{"compound": "FeSi-type manganese silicide", "system": "biaxially strained by -1.5% in the (001) plane", "method": "LDA", "net magnetization [μB per atom]": 0.32, "observed": "unstrained MnSi (P213): saturation moment per atom 0.2 μB (below Curie temperature)"}
{"compound": "trigonal NbSSe", "space_group": "P-3m1", "method": "PBE+D3(BJ)", "cell volume per atom [Å³/atom]": 19.9}
{"compound": "trigonal magnesium cadmium mercury selenide MgCd2Hg3Se6", "space_group": "P3m1", "method": "PBEsol", "a [Å]": 4.314, "unit-cell parameter c [Å]": 21.01, "theoretical density [g/cm^3]": 6.496, "average distance from each atom to its closest neighbor [Å]": 2.628, "min. Se–1NN distance [Å]": 2.583, "longest Se–X distance (X = first-shell neighbor) [Å]": 2.667}
{"compound": "Cd2SeTe", "space_group": "P3m1", "system": "at 4 GPa", "method": "bond-order (force field)", "remark": "without LO-TO splitting", "top zone-centre optical mode [cm^-1]": 241}
{"compound": "monoclinic Ge5SiN8", "space_group": "Pm", "system": "uniaxial strain ε = +1% along [010]", "method": "PBEsol", "strain energy [meV/atom]": 1.403, "uniaxial normal stress (compression negative) [GPa]": 3.771}
{"compound": "hexagonal lanthanum iron germanide LaFeGe", "space_group": "P-62m", "method": "r²SCAN", "net magnetization [μB per atom]": 0.99}
{"compound": "hcp lanthanum metal", "method": "r²SCAN", "theoretical density [g/cm^3]": 6.083, "average distance from each atom to its closest neighbor [Å]": 3.726, "a [Å]": 3.817, "unit-cell parameter c [Å]": 6.009, "average La-site bond length (12 nearest neighbors) [Å]": 3.772, "observed": "La (α, hexagonal, P63/mmc): density 6.19 g/cm³ (293 K)"}
{"compound": "AlB2-type LuB2", "space_group": "P6/mmm", "system": "-1.5% biaxial strain in the (0001) plane, other dimensions held", "method": "LDA", "N(E) within ~0.2 eV of EF [states/eV per atom]": 0.302, "Fermi-surface average of vF [10⁵ m/s]": 6.782}
{"compound": "rhombohedral InGaNSb", "space_group": "R3m", "system": "uniaxial strain ε = -2.4% along [0001]", "method": "PBEsol", "⟨ε⊥⟩ [%]": 0.690}
{"compound": "rhombohedral SiSn", "space_group": "R-3m", "system": "biaxially strained by +1% in the (11-20) plane", "method": "PBE", "remark": "without LO-TO splitting", "top zone-centre optical mode [cm^-1]": 424}
{"compound": "tetragonal titanium digermanide (TiGe2)", "space_group": "I4/mmm", "method": "PBEsol", "N(E) within ~0.2 eV of EF [states/eV per atom]": 0.870, "Fermi-surface average of vF [10⁵ m/s]": 4.339, "ΔE relative to Fddd [meV/atom]": 173.6}
{"compound": "cubic tantalum manganese boride Ta3Mn2B", "space_group": "P4132", "method": "PBE", "formation energy from the elements [eV per atom]": -0.02}
{"compound": "cubic Ti2VPt intermetallic", "space_group": "Fm-3m", "method": "PBEsol", "remark": "without LO-TO splitting", "top zone-centre optical mode [cm^-1]": 261}
{"compound": "triclinic In4SeS3", "space_group": "P1", "system": "(001) in-plane biaxial strain of +1.5%, no out-of-plane cell relaxation", "method": "PBEsol+D3", "directional harmonic mean hole mass ⟨1/mh*⟩⁻¹ [m0]": 0.372}
{"compound": "monoclinic TaW3Se5Te3", "space_group": "Pm", "system": "uniaxial strain ε = -0.75% along [100]", "method": "PBE+D3(BJ)", "remark": "doubtful", "N(E) within ~0.4 eV of EF [states/eV per atom]": 0.298}
{"compound": "cubic germanium(IV) bromide (GeBr4)", "space_group": "P-43m", "system": "(001) in-plane biaxial strain of +4.5%, no out-of-plane cell relaxation", "method": "HSE06@PBE", "theoretical electronic band gap [eV]": 3.72}
{"compound": "Ti2CSi", "space_group": "Pmmn", "method": "PET-MAD-S 1.6 (machine-learned potential)", "cell volume per atom [Å³/atom]": 13.2}
{"compound": "monoclinic HfTi5C3N3", "space_group": "Cm", "system": "(100) in-plane biaxial strain of +3.6%, no out-of-plane cell relaxation", "method": "AM05", "N(E) within ~0.4 eV of EF [states/eV per atom]": 0.339}
{"compound": "trigonal hafnium zirconium molybdenum nitride Hf2ZrMoN4", "space_group": "P3m1", "method": "MACE-MPA-0 (machine-learned potential)", "cell volume per atom [Å³/atom]": 11.8}
{"compound": "tetragonal lead ruthenium zirconium oxide PbRu2ZrO6", "space_group": "P4/mmm", "method": "BLYP", "spin polarization near the Fermi level [%]": -45.06, "maximum site-projected spin moment [μ_B]": 0.464}
{"compound": "BeS2", "space_group": "Cccm", "system": "+3% biaxial strain in the (001) plane", "method": "PBEsol", "remark": "doubtful", "mean clamped-ion dielectric constant": 7.434, "isotropically averaged refractive index n(λ → ∞)": 2.727}
{"compound": "tetragonal barium strontium chromium oxide Ba2SrCrO5", "space_group": "I4/mcm", "method": "PBE+U", "net magnetization [μB per atom]": 0.00}
{"compound": "A15 Nb3Pb", "space_group": "Pm-3n", "method": "RPBE", "N(E) within ~0.2 eV of EF [states/eV per atom]": 1.388}
{"compound": "h-BN", "space_group": "P63/mmc", "system": "+0.75% biaxial strain in the (0001) plane", "method": "LDA", "strain energy [meV/atom]": 3.360, "mean in-plane stress (negative in compression) [GPa]": 8.025}
{"compound": "trigonal TiSiC2", "space_group": "P3m1", "system": "biaxially strained by +1% in the (0001) plane", "method": "PBEsol", "theoretical electronic band gap [eV]": 0.78}
{"compound": "orthorhombic chromium tungsten molybdenum nitride Cr2WMoN4", "space_group": "Pmm2", "system": "biaxially strained by -1.5% in the (001) plane", "method": "PBE", "N(E) within ~0.2 eV of EF [states/eV per atom]": 0.578, "spin polarization near the Fermi level [%]": 16.22, "maximum site-projected spin moment [μ_B]": 1.073}
{"compound": "cubic germanium(IV) nitride (Ge3N4)", "space_group": "I-43d", "method": "PBEsol", "ΔE relative to P63/m [meV/atom]": 44.84}
{"compound": "hexagonal BaSrMg4 intermetallic", "space_group": "P63mc", "method": "PET-OMat-S (machine-learned potential)", "bulk elastic modulus [GPa]": 23}
{"compound": "rhombohedral scandium zinc aluminum oxide ScZnAlO4", "space_group": "R3m", "system": "biaxially strained by -3% in the (0001) plane", "method": "MACE-MPA-0 (machine-learned potential)", "remark": "without LO-TO splitting", "top zone-centre optical mode [cm^-1]": 681}
{"compound": "In3GaS4", "system": "sheet, +1% biaxial strain in its plane", "method": "HSE03", "theoretical lowest direct bandgap [eV]": 2.635}
{"compound": "trigonal CoPtCu intermetallic", "space_group": "P3m1", "method": "LAK", "N(E) within ~0.2 eV of EF [states/eV per atom]": 0.670, "Fermi-surface average of vF [10⁵ m/s]": 4.596, "spin polarization near the Fermi level [%]": -54.89, "maximum site-projected spin moment [μ_B]": 2.152}
{"compound": "trigonal TiSn2S3Se3", "space_group": "P3m1", "system": "(0001) in-plane biaxial strain of +2.4%, no out-of-plane cell relaxation", "method": "PBE+D3(BJ)", "remark": "doubtful", "conduction-band effective mass [m0]": 0.81}